crystal & symmetry & system & functional & electron work function [eV] \\
\hline
ErCoIn₅(112) slab & P4/mmm & without spin polarization & DFT (r2SCAN) & 4.2 \\
Fe₂Pt(210) slab & Fd3̄m & - & DFT (r2SCAN) & 4.3 \\
Zr₃TiN₄(011̄8) slab & R3̄m & - & DFT (r2SCAN) & 2.2 \\
β′-Ni₂TiAl(110) slab & - & without spin polarization & DFT (r2SCAN) & 4.3 \\
TiNiGe & Pnma & (210) surface, no spin & DFT (r2SCAN) & 4.6 \\
Sc₃ZnGa₂(101̄0) slab & P3̄m1 & - & DFT (r2SCAN) & 3.6 \\
Ti₈AlC₄(310) slab & I4/m & - & DFT (r2SCAN) & 3.7 \\
Pr3OsSi & Fmmm & (131) surface & DFT (r2SCAN) & 2.9 \\
TaFeAs(110) slab & Pnma & - & DFT (r2SCAN) & 4.7 \\
Bi₅Fe₂O₁₂(100) slab & C2/m & - & DFT (r2SCAN) & 4.4 \\
Ti4ZnGa5 & P4/m & (100) surface & DFT (r2SCAN) & 4.5 \\
ZrTiC(311̄) slab & C2/m & - & DFT (r2SCAN) & 3.6 \\